Fe$_2$Sr$_2$OS$_2$F$_2$ (space group I4/mmm, No. 139) by r2SCAN and HSE06 → high-frequency relative permittivity 4.34, ionic dielectric constant ε$_{ion}$ 11.8, optical refractive index 2.08, Δn 0.242, reflectivity below the band gap 0.123, electronic polarizability 18.3 Å³ per formula unit
BaCo$_2$P$_2$O$_8$ (space group P$\bar{3}$, No. 147) by HSE → high-frequency relative permittivity 2.60, optical refractive index 1.61, Δn 0.004, reflectivity below the band gap 0.055, electronic polarizability 16.6 Å³ per formula unit
NbInSrBaO$_6$ (space group F$\bar{4}$3m, No. 216) by HSE → high-frequency relative permittivity 4.18, optical refractive index 2.04, Δn 0.000, reflectivity below the band gap 0.118, electronic polarizability 17.2 Å³ per formula unit
RbTbS2 (space group R-3m) by HSE → high-frequency relative permittivity 4.37, optical refractive index 2.09, Δn 0.198, reflectivity below the band gap 0.125, electronic polarizability 13.7 Å³ per formula unit
half-Heusler SnRhTa by HSE → high-frequency relative permittivity 17.0, optical refractive index 4.13, Δn 0.000, reflectivity below the band gap 0.372, electronic polarizability 11.7 Å³ per formula unit
In$_2$PbS$_4$ (space group Pnma, No. 62) by r²SCAN → high-frequency relative permittivity 9.11, ionic dielectric constant ε$_{ion}$ 41.7, optical refractive index 3.02, Δn 0.015, reflectivity below the band gap 0.252, electronic polarizability 27.6 Å³ per formula unit
CoYTeO$_6$ (space group P$\bar{3}$1c, No. 163) by r2SCAN+U → high-frequency relative permittivity 4.29, ionic dielectric constant ε$_{ion}$ 7.60, optical refractive index 2.07, Δn 0.202, reflectivity below the band gap 0.121, electronic polarizability 13.3 Å³ per formula unit
CaHfO3 (space group R-3c) by r²SCAN (remark: has imaginary modes) → high-frequency relative permittivity 4.06, optical refractive index 2.02, Δn 0.041, reflectivity below the band gap 0.113, electronic polarizability 7.80 Å³ per formula unit, largest ω$_{LO}$ among the polar modes 734 cm⁻¹